Computed values

2H-molybdenum diselenide, Zn in an interstitial position (Zn_i) | r2SCAN+rVV10 | distance from the Zn atom to its nearest neighbour, Se (charge 0): 2.57 Å